| crystal | symmetry | case | method | result | lab value |
|---|---|---|---|---|---|
| Al2In4Sr3 | C2/m, monoclinic | - | PET-OMAD-S (machine-learned potential) | formation energy -0.39 eV/atom | - |
| ordered Cd0.5Zn2.5Ga2 | R-3m, rhombohedral | - | SevenNet-l3i5 (machine-learned potential) | formation energy 0.07 eV/atom | - |
| BCdH5 | C2/c, monoclinic | -1.5% biaxial strain in the (001) plane | DFT (PBEsol) | directionally averaged hole effective mass (harmonic mean) 0.765 mₑ; E(ε) − E(0) 0.962 meV atom⁻¹; average in-plane normal stress (+ tensile, − compressive) -0.626 GPa | - |
| PtSSb | P213, cubic | at 4 GPa | DFT (PBEsol) | near-Fermi-level density of states (DOS, window half-width ≈ 0.4 eV) 0.414 states/eV per atom | - |
| Ba2SrIrO6 | Fm-3m | - | r2SCAN meta-GGA | highest spin magnetic moment among all atomic sites 1.653 μB | - |
| Ti2TaMoRh2 | P4mm | - | HSE06 hybrid DFT | frequency of the lowest Γ-point optical mode (negative values denote imaginary frequencies) 55.83 cm⁻¹ | - |
| Hf2IrSi2 | P4/mbm, tetragonal | +3% shear strain between [100] and [001] | PET-OMat-S (machine-learned potential) | E(ε) − E(0) 5.077 meV atom⁻¹; shear stress τ 3.326 GPa | - |
| B13P2 | R-3m, rhombohedral | - | PET-MAD-S 1.6 (machine-learned potential) | formation energy -0.02 eV/atom | formation enthalpy -167 kJ/mol, or -0.115 eV/atom (298 K) |